First-principles data

- c-In₂O₃, substitutional Co impurity at the In site, charge +1, spin 1/2, on the In site with 6 O at a mean 2.18 Å, about S6 symmetry, nucleus: Co with 6 O at 1.94 Å, part of the defect and with the most spin: HSE06 (remark: not checked against measurements) quadrupole coupling eQVzz/h of ⁵⁹Co 125 MHz, field-gradient asymmetry η 0.00
- monoclinic HfO₂, Co at an interstitial site, charge 0, spin 1/2, about C1 symmetry, nucleus: Co with 4 O at 1.92 to 2.16 Å and 5 Hf at 2.60 to 2.75 Å, part of the defect and with the most spin: DD-PBE0 on HSE06 geometries (remark: not checked against measurements) quadrupole coupling eQVzz/h of ⁵⁹Co 118 MHz